Calculated properties

formula & symmetry & case & theory & result \\
\hline
Hg₃Bi₂I₂ & P-1 & - & HSE06+D3(BJ) & density of electronic states g(E) within roughly 0.2 eV on either side of the Fermi level 0.057 states/eV per atom \\
Ta₃NbAu & Cm & - & r2SCAN & average distance from Ta to its 14 nearest neighbors 3.043 Å; average distance from Nb to its 14 nearest neighbors 3.043 Å \\
Zr₃RhIn₃Ge₂ & P-62m & - & r2SCAN & density of electronic states g(E) within roughly 0.2 eV on either side of the Fermi level 0.803 states/eV per atom \\
ordered Y₃Al₀.₅Ga₀.₅Se₂ & C2/m & biaxial ε_∥ = +0.5%, (001) plane & HSE06 & V/N 24.9 Å³/atom \\
Ti₃In & P4/mmm & - & LDA & formation energy -0.14 eV/atom \\
Hf₂RhNiCu₂Al₂ & P-4m2 & - & PET-OMat-S (machine-learned potential) & lowest zone-centre optic mode frequency (negative when imaginary) 48.22 1/cm \\
NaCu₂VSe₄ & P-42m & - & HSE06 & calculated E_g (direct) 1.854 eV \\
HgCu₄ & I4/m & - & PBEsol & lowest zone-centre optic mode frequency (negative when imaginary) 107.7 1/cm \\
MoTaSe4 & P-6m2 & on the lattice of MoVSe4 & HSE06+D3(BJ) & density of electronic states g(E) within roughly 0.2 eV on either side of the Fermi level 0.349 states/eV per atom \\
rhombohedral bismuth ferrite & - & -1.5% strain along [0001], no Poisson relaxation & r2SCAN & calculated E_g (direct) 1.913 eV \\
Zr₃S₂Se₄ & R3 & at 1.5 gigapascals & LDA & V/N 22.1 Å³/atom \\
Hf2Sn & Cmmm & +2% biaxial strain in the (100) plane, other dimensions held & HSEsol & density of electronic states g(E) within roughly 0.2 eV on either side of the Fermi level 0.513 states/eV per atom; total energy per atom referenced to zero strain 13.10 meV atom⁻¹; mean in-plane stress (negative in compression) 4.739 GPa \\